Calculated properties

formula, system, method, remark, result
wurtzite CoO(0001) with 5.7 bridging OH per nm² (a model of native cobalt oxide), "reaction [C4H9O3P]H* + MoO2Cl2 → [C4H9O3P]MoOCl2(OH)* at a full inhibitor layer of butylphosphonic acid (bound by BuPO3H2 → PC4H10O3* + H*; 2.8 per nm²), supercell area of 1.40 nm²", r2SCAN+rVV10, -, reacting H-O distance at the transition state (shorter of two) 1.19 angstrom; longer forming-or-breaking H-O distance at the TS 1.20 angstrom; TS bond length of the reacting Mo–O pair 2.05 angstrom
amorphous Al2O3 film surface with an areal OH density of 7.2/nm², "reaction O-H* + MoO2(acac)2 → O-MoO2(acac)* + Hacac (MoO2(acac)2 = bis(acetylacetonato)dioxomolybdenum) at a full inhibitor layer of acetic acid (bound by AcOH + OH* → C2H3O2* + H2O; 5.4 per nm²), supercell area of 1.11 nm²", r2SCAN+rVV10, "one patch of a glass that a learned potential made; the inhibitors move aside, over an unknown barrier; the reference layer relaxed to a lower form; the slab has a lower form", "reacting H-O distance at the transition state (shorter of two) 0.98 angstrom; longer forming-or-breaking H-O distance at the TS 1.65 angstrom; shortest reacting Mo–O bond distance in the transition-state structure, of 3 2.14 angstrom; longest reacting Mo–O distance at the TS (of 3) 2.87 angstrom"
amorphous HfO2 film surface with an areal OH density of 6.7/nm², "reaction O-H* + Hf(NO3)4 → O-Hf(NO3)3* + HNO3 at a full inhibitor layer of acetylacetone (enol) (bound by Hacac + OH* → C5H7O2* + H2O; 3.3 per nm²), supercell area of 1.19 nm²", r2SCAN+rVV10, "one patch of a glass that a learned potential made; the inhibitors move aside, over an unknown barrier", "reacting H-O distance at the transition state (shorter of two) 1.10 angstrom; longer forming-or-breaking H-O distance at the TS 1.36 angstrom; shortest reacting Hf–O bond distance in the transition-state structure, of 3 1.97 angstrom; longest reacting Hf–O distance at the TS (of 3) 3.57 angstrom"
"model ruthenium native oxide, disordered RuO2 on Ru(0001), OH density 3.8 per nm²", "reaction Ru(EtCp)2 → C14H17Ru* + H* (by C-H scission; Ru(EtCp)2 = bis(ethylcyclopentadienyl)ruthenium) at a full inhibitor layer of butylphosphonic acid (bound by BuPO3H2 + OH* → PC4H10O3* + H2O; 3.8 per nm²), less one molecule per cell,, supercell area of 1.57 nm²", r2SCAN+rVV10, an unconfirmed saddle; one patch of a glass that a learned potential made; the reference layer relaxed to a lower form, TS bond length of the reacting H–O pair 1.00 angstrom; TS bond length of the reacting C–H pair 2.06 angstrom; TS bond length of the reacting C–Ru pair 2.21 angstrom